DFT results

Calculations on the aqueous conversion of [Zn(C8H4O4)(H2O)5] (octahedral, singlet, ligand bound by 1 carboxyl O) to [Zn(C8H4O4)(H2O)3] (trigonal bipyramidal, singlet, ligand bound by 2 carboxyl O) (balanced by liquid water; ligand, in any protonation state: phthalate) with LC-ωPBE-D3(BJ)/SMD//B3LYP-D4 with no outer waters (remark: not checked against measurements) yield a standard Gibbs free energy change at 25 °C of -11.3 kJ/mol.